Calculations on tetragonal NbO4Y [I41/amd] with DFT-PBEsol yield a bulk elastic modulus of 135 GPa.